First-principles data

- H-saturated Si(110) (one H per surface Si) after addition of 4.8 H/nm², recoil ejection of H from the surface, outward normal impulse on an outermost hydrogen atom bound to 1 surface silicon atom, 1.25 nm² simulation cell at 0 K: r2SCAN meta-GGA d(H–Si) for the bond to the surface before the kick 1.49 angstrom, initial Bader charge of the H recoil atom -0.63 e